Simulation summary

bixbyite In2O3 [Ia-3, cubic], B substitutional on In (B_In), In site symmetry C2, defect charge 0, B off-site (interstitial + vacancy type)
functional: HSE06 (partly with r2SCAN force constants) + T-matrix
remark: not checked against measurements
lowest resonant phonon-scattering frequency, sharp or broad, from the scattering phase shifts: 2.1 THz